Simulation summary

formula & symmetry & case & method & net spin moment [μB/atom] \\
\hline
tetragonal Fe2MnNi & I4/mmm & - & r²SCAN-L & 1.29 \\
KGdTe2 & R-3m & -0.8% uniaxial strain along [0001] & DFT-PBEsol & 1.75 \\